Computed values

formula & space group & case & functional & remark & E_surf [J/m²] \\
\hline
Mg4Au3As & R-3m & (10-10) surface, 4.0 Å film & HSE06 & doubtful: it includes the strain energy of another functional's geometry & 0.78 \\
WRh5 intermetallic & Amm2 & (0 1 0) surface, t_film = 6.8 Å & PBEsol & - & 3.12 \\
YNi2Cu & R-3m & (11-20) surface, 4.0 Å film & PBEsol & - & 1.77 \\
stannous sulfide(0 0 1) & P4/nmm & t_film = 11.5 Å & MACE-MPA-0 (machine-learned potential) & - & -0.06 \\
RbK4CuSb2 & R-3m & (11-20) surface, 11.8 Å film & r2SCAN+D4 & - & 0.36 \\
Pd3Ag8 intermetallic & C2/m & (0 0 1) surface, t_film = 9.8 Å & mBEEF & doubtful: it includes the strain energy of another functional's geometry & 1.09 \\
HfZrSbAs & P-3m1 & (11-20) surface, 9.7 Å film & r²SCAN & - & 1.48 \\
Hf2Ga2Al intermetallic & Fdd2 & (1 0 0) surface, t_film = 11.6 Å & mBEEF & doubtful: it includes the strain energy of another functional's geometry & 1.76 \\
TaMo6 intermetallic & R-3m & (10-11) surface, t_film = 7.6 Å & LDA & doubtful: it includes the strain energy of another functional's geometry & 3.72 \\
Ca5LaN4 (calcium lanthanum nitride) & C2/m & (0 1 0) surface, t_film = 7.2 Å & r²SCAN & - & 0.92 \\
Ti2V2W3 & R-3m & (10-11) surface, 7.5 Å film & PBEsol & - & 2.93 \\
Ti2VSn intermetallic & P4/mmm & (1 1 0) surface, t_film = 11.7 Å & PBEsol & - & 1.76 \\
CuGe2As3(0 1 0) & Imm2 & t_film = 17.7 Å & PBEsol & - & 0.72 \\
KAgInCl6 (potassium silver indium chloride) & C2 & (1 0 0) surface, t_film = 10.4 Å & HSE06 & doubtful: it includes the strain energy of another functional's geometry & 0.07 \\
Mn2CoZn intermetallic & P4mm & (1 1 0) surface, t_film = 6.0 Å & MACE-MPA-0 (machine-learned potential) & - & 1.78 \\
InSnSb (indium tin antimonide) & R3m & (11-20) surface, t_film = 4.2 Å & r2SCAN+SOC & - & 0.38 \\
RuIr3 intermetallic & P4/mmm & (1 1 0) surface, t_film = 9.5 Å & r2SCAN+SOC & - & 3.18 \\
elemental ruthenium(0001) & R-3m & t_film = 17.1 Å & r2SCAN+SOC & doubtful: it includes the strain energy of another functional's geometry & 2.62 \\
strontium trisulfide(1 0 0) & Aea2 & t_film = 6.7 Å & optB88-vdW & - & 0.48 \\
calcium dioxide(1 0 0) & Pna2_1 & t_film = 3.5 Å & TM & doubtful: it includes the strain energy of another functional's geometry & 1.06 \\
Fe2Co5Si & Pbam & (100) surface, 12.0 Å film & HSE06 & doubtful: it includes the strain energy of another functional's geometry & 2.05 \\
TaVW4 intermetallic & P4/mmm & (1 1 0) surface, t_film = 6.7 Å & MACE-MPA-0 (machine-learned potential) & - & 3.05 \\
ScZrTe & P4/nmm & (001) surface, 7.9 Å film & vdW-DF & doubtful: it includes the strain energy of another functional's geometry & 0.95 \\
La6CN2(1 1 0) & P-1 & t_film = 9.2 Å & LDA & doubtful: it includes the strain energy of another functional's geometry & 0.89 \\